Calculated properties

Formula; System; Method; Remark; Quadrupole coupling C_Q of ⁷¹Ga [MHz]
glassy InGaZnO4; "Ga atom (bonded to 4 O; 2.61 Å from the defect) at interstitial H (charge +1; as a hydroxyl; nearest metals Zn at 2.3 Å, In at 2.5 Å, Zn at 2.6 Å, Ga at 2.6 Å and Zn at 2.8 Å)"; LAK on r2SCAN geometries; "such values missed their lab check; a learned potential made the glass"; 18.5